Calculated properties

Calculations on LaMg4Zn8 in I4/mmm with r²SCAN yield a shear modulus G of 49.2 GPa, a modulus of elasticity of 119 GPa, a Poisson ratio of 0.21, a density of 5.52 g/cc, a bulk modulus B of 68.7 GPa and an AU of 0.20.

With r²SCAN, we obtain for intermetallic Sc2Zn2Ga in Cmmm a Re εr at 633 nm wavelength of -2.2 and an imaginary dielectric function ε2(633 nm) of 14.

With r²SCAN, we obtain for intermetallic Y2Au4Zn3In in P-4m2 a calculated band gap with SOC of 0.00 eV.

With r²SCAN, we obtain for LaNiCuGaSn in P4/nmm a 5s-projected local density of states at the Fermi level per eV per tin atom of 0.029 and a 5p-projected local density of states at the Fermi level per eV per tin atom of 0.32.